First-principles data

chalcopyrite zinc germanium diphosphide [#122]; r2SCAN with independent particles and r2SCAN's gap, where absorption reaches 1 per μm (remark: by direct transitions alone, 0.54 eV above the indirect gap); photon energy at which the absorption coefficient reaches 1 μm⁻¹: 1.97 eV
MgCdSn2P4 (magnesium cadmium tin phosphide) [#121]; r2SCAN with independent particles and r2SCAN's gap, where absorption reaches 1 per μm; photon energy at which the absorption coefficient reaches 1 μm⁻¹: 0.92 eV
RbYCdSe3 (rubidium yttrium cadmium selenide) [#63]; r2SCAN with independent particles and HSE06's gap, where absorption reaches 1 per μm; photon energy at which the absorption coefficient reaches 1 μm⁻¹: 3.10 eV
Rb3P4F3 [P2/m]; r2SCAN+rVV10 with independent particles and HSE06's gap, where absorption reaches 1 per μm (remark: by direct transitions alone, 0.26 eV above the indirect gap); photon energy at which the absorption coefficient reaches 1 μm⁻¹: 2.00 eV
wolframite-type scandium orthotantalate [#13]; an independent-particle absorption spectrum (r2SCAN, shifted to HSE06's gap); photon energy at which the absorption coefficient reaches 1 μm⁻¹: 5.90 eV; high-frequency dielectric constant ε_∞ in the independent-particle approximation: 4.34; polarization anisotropy of the absorption onset: 0.11 eV; α at λ = 589 nm: 0.00 per μm; birefringence value (Δn) at λ = 589 nm: 0.088; calculated absorption onset offset E_onset − E_g: 0.06 eV
K2Na2SrP2 (potassium sodium strontium phosphide) [#166]; r2SCAN+rVV10 with independent particles and HSE06's gap, where absorption reaches 1 per μm (remark: by direct transitions alone, 0.14 eV above the indirect gap); photon energy at which the absorption coefficient reaches 1 μm⁻¹: 1.65 eV
Zn6Ge3Se5S7 [#1]; r2SCAN with independent particles and HSE06's gap, where absorption reaches 1 per μm; photon energy at which the absorption coefficient reaches 1 μm⁻¹: 2.53 eV
CaLa2GeCl4 [#164]; r2SCAN+rVV10 with independent particles and G0W0's gap, where absorption reaches 1 per μm (remark: by direct transitions alone, 0.18 eV above the indirect gap); photon energy at which the absorption coefficient reaches 1 μm⁻¹: 0.97 eV
HgGaAsS [R3m], gap: own, wavelength: 589, thickness: 500; r2SCAN with independent particles and r2SCAN's gap, where absorption reaches 1 per μm; photon energy at which the absorption coefficient reaches 1 μm⁻¹: 0.59 eV
calcium hafnium sulfide [#63], gap: HSE06, wavelength: 589, thickness: 500; PBEsol with independent particles and HSE06's gap, where absorption reaches 1 per μm (remark: by direct transitions alone, 0.75 eV above the indirect gap); photon energy at which the absorption coefficient reaches 1 μm⁻¹: 2.02 eV
vacancy-ordered double perovskite Rb2TeCl6 [Fm-3m]; r2SCAN+rVV10 with independent particles and HSE06's gap, where absorption reaches 1 per μm (remark: by direct transitions alone, 0.28 eV above the indirect gap); photon energy at which the absorption coefficient reaches 1 μm⁻¹: 3.45 eV
KSr3SiCl3 [#221]; r2SCAN+rVV10 with independent particles and r2SCAN+rVV10's gap, where absorption reaches 1 per μm; photon energy at which the absorption coefficient reaches 1 μm⁻¹: 0.26 eV